At the PBEsol level, SiC: 4H-SiC with 1 C and 1 N added, and 2 Si removed, structure 68ad84 shows an energy relative to the starting structure of -6.77 eV. According to DFT-HSE06, CoIrNa<sub>2</sub>S<sub>4</sub> [P-3m1] has a calculated E<sub>gap</sub> of 1.7 eV. According to DFT-r2SCAN, O<sub>4</sub>Pr<sub>4</sub>Se<sub>3</sub> [Amm2] has a ρ<sub>calc</sub> of 6.34 g/cm^3 and a decomposition energy ΔE<sub>d</sub> (compound minus competing phases) of -24 meV atom⁻¹. In experiments on O4Pr4Se3 (phase not stated), the density is 6.48 g/cm³ (X-ray density). At the DFT-r2SCAN level, AlAsO<sub>4</sub> [I4<sub>1</sub>md] shows a calculated E<sub>gap</sub> of 1.7 eV. According to DFT-r2SCAN, Be<sub>4</sub>LaN<sub>4</sub>Na [P4/nbm] has an atomic volume of 11 Å³/atom. According to PBE, NbN on nitride planes Al·Al·Al·Al·Al·Al·Al·Al·Al·Al on GaN at +0% strain, In in channel plane 2 (remark: planes in order from the GaN) has a two-dimensional carrier density n<sub>2D</sub> of 29.1 10¹²/cm², an avg. barrier height of 1.60 eV, a buckling height of the least buckled nitride plane of 0.57 Å, an electron gas depth of 3.76 Å and a subband spacing of 0.845 eV. At the an optimally tuned hybrid with spin-orbit coupling level, CsBr2F [P-6m2] shows a calculated E<sub>gap</sub> of 5.2 eV. At the evGW0 from r²SCAN level, Li<sub>2</sub>O<sub>2</sub>Sr [P-3m1] shows a minimum direct band gap (evGW0) of 6.52 eV. At the DFT-r2SCAN level, a (001)-oriented CaCsGe<sub>4</sub>Rh<sub>4</sub> surface [P4/mmm] (another cut of the same face) shows an E<sub>surf</sub> of 0.5 J/m². According to DFT-HSE06, BaMg<sub>2</sub>Sb<sub>2</sub> [P-3m1] has a calculated E<sub>gap</sub> of 1.4 eV. According to PBE-D3(BJ), SiO<sub>2</sub> with ATO topology at 355 K and 1.6 bar has an excess energy over the quartz structure of 8.5 kJ/mol per T. At the DFT-r2SCAN level, H|Ge2|Br at +0.18% strain with 20.4×10¹² electrons per cm² shows a Stark-effect gap shift ΔE<sub>g</sub> of -47 meV, a gate bias (V<sub>G</sub>) of 2.76 V and a capacitive equivalent oxide thickness (CET) of 1.89 nm. According to HSE06, with the vacuum from r²SCAN+rVV10, a (001)-oriented Br<sub>2</sub>NbSe<sub>2</sub> surface [P-1] has a HSE06 ionization potential of 5.56 eV and an electron affinity χ of the lowest-energy surface calculated with HSE06 of 3.79 eV. According to r²SCAN+rVV10, SeSiZr [P4/nmm] has a net spin moment of 0.0 μ_B/atom. According to band alignment (HSE06, as a correction to r²SCAN+rVV10), a (11-22)-oriented O<sub>6</sub>SrTeTi surface [P312] (against: Si) has an electron barrier height Φ<sub>e</sub> from silicon calculated with the HSE06 hybrid functional of 0.64 eV, a VBO relative to Si (HSE06, positive for a VBM below that of Si) of 2.54 eV and a minimum band offset relative to silicon (HSE06) of 0.64 eV. At the r²SCAN+rVV10 level, BO<sub>3</sub>Tl [R-3c] shows a ρ<sub>calc</sub> of 7.66 g/cm^3, a decomposition energy ΔE<sub>d</sub> (compound minus competing phases) of -42 meV atom⁻¹ and an E<sub>coh</sub> of 5.20 eV/atom.